LiGd$_{2}$HI$_{4}$ (space group Pmma, No. 51) / DFT-HSE06 / calculated band gap: 0.73 eV
barium rhodium arsenide Ba$_{3}$RhAs$_{3}$ (space group C2/m, No. 12) / DFT-r2SCAN / energy of formation: -1.17 eV per atom